Simulation summary

Within HSE06 hybrid DFT, ordered ZnGe₀.₅Si₀.₅As₂ in I4̄ is found to have a net spin moment of 0.0 Bohr magnetons per atom.

CdIn₂S₄ (cadmium indium sulfide) in I4̄ was studied in HSE06 hybrid DFT, where its computed min. direct gap equals 2.54 eV and its computed Eg (with SOC) equals 2.51 eV. In the lab, CdIn2S4 (Fd-3m) shows a smallest direct gap of 2.62 eV (300 K, absorption). In the lab, CdIn2S4 (spinel, Fd-3m) shows a band gap of 2.28 eV (300 K, indirect, allowed, optical).